Simulation summary

| crystal | space group | system | method | D(E) averaged from about 0.2 eV below to about 0.2 eV above E$_{F}$ [states/eV per atom] | E(ε) − E(0) [meV/atom] | mean in-plane stress (negative in compression) [GPa] |
|---|---|---|---|---|---|---|
| LaNi$_{2}$P$_{2}$ | I4/mmm | (001) biaxial strain, ε = +2% | r2SCAN+SOC | 0.389 | 8.362 | 4.327 |